PET-OMAD-S (machine-learned potential) run on Mg2SnSiN4 (I-4), (100) surface, 4.7 Å film finished: surface energy per unit area = 1.6 J/m²
r2SCAN meta-GGA run on Al3NiRu(100) surface (I4mm, No. 107), 7.6 Å slab finished: surface energy per unit area = 2.5 J/m²
DFT-LDA run on Ni2LaP2(100) surface (I4/mmm, No. 139), 4.0 Å slab (remark: doubtful: it includes the strain energy of another functional's geometry) finished: surface energy per unit area = 1.6 J/m²
DFT (PBEsol) run on CrTi2N3(010) surface (Immm, No. 71), 8.4 Å slab (remark: doubtful: it includes the strain energy of another functional's geometry) finished: surface energy per unit area = 1.4 J/m²
SevenNet-l3i5 (machine-learned potential) run on LiNbO3-type lithium tantalate(11-20) surface, 7.8 Å slab finished: surface energy per unit area = 1.2 J/m²
DFT (PBE) run on 3C-silver(111) surface, 12.0 Å slab finished: surface energy per unit area = 0.7 J/m²; vs experiment: Ag (Fm-3m): mean surface energy = 1.086 J/m²
DFT (PBE) run on Ta2O5 (tantalum pentoxide) (Pmmn, No. 59), (100)-oriented surface, 7.7 Å slab (remark: doubtful: it includes the strain energy of another functional's geometry) finished: surface energy per unit area = 0.6 J/m²
DFT-LDA run on AlIn2As3(100) surface (I-4m2, No. 119), 6.4 Å slab (remark: doubtful: it includes the strain energy of another functional's geometry) finished: surface energy per unit area = 0.8 J/m²